When Sb on Si's site near the interface of nitrided SiO2 on the polar faces of 4H-SiC (interface 1 of nitrided SiO2 on Si-face 4H-SiC (0001), 3.1 Å into the 4H-SiC) is calculated with HISS (remark: one site in one model; the same calculation in HSE06 missed its lab check), the transition level above valence band of 4H-SiC (+1/0) is 3.45 eV and the transition level above valence band of 4H-SiC (0/-1) is 3.54 eV.